At the hybrid DFT (HSE06) level, O4 Sr1 (space group C2/c) shows a volume of 12.8 Å³/atom. According to PET-OMAD-S (machine-learned potential), Al1 In1 Sb2 (space group P3m1) has a volume of 31.7 Å³/atom. According to PET-MAD-S 1.6 (machine-learned potential), Cd2SrS3 (space group Immm) has a volume of 22.6 Å³/atom. At the r2SCAN+rVV10 level, Cl1 In1 O1 (space group Pmmn) shows a volume of 19.3 Å³/atom. At the DFT (r2SCAN) level, KMg4Sb3 (space group R-3m) shows a volume of 30.5 Å³/atom. According to r2SCAN+rVV10+SOC, Ni1 Si1 Zr1 (space group P6̄2m) has a volume of 14.8 Å³/atom. At the HISS level, Zr2Ti2GeSi (space group P4mm) (-1% biaxial strain in the (001) plane) shows a volume of 17.5 Å³/atom. According to HISS, Ba3 La1 O4 (space group C2/m) (-4.5% equibiaxial strain in (001)) has a volume of 18.6 Å³/atom. At the SevenNet-0 (machine-learned potential) level, Ir3Ru (space group P4/mmm) shows a volume of 14.4 Å³/atom. According to hybrid DFT (HSE06), C4 Ge1 Pb2 Si3 (space group R3m) (at 6 GPa) has a volume of 14.6 Å³/atom. According to SevenNet-l3i5 (machine-learned potential), AgPdAl2 (space group Fm-3m) has a volume of 15.3 Å³/atom. According to BLYP, Mg1 Pt2 Sc1 Sr1 (space group I4̄m2) has a volume of 23.8 Å³/atom.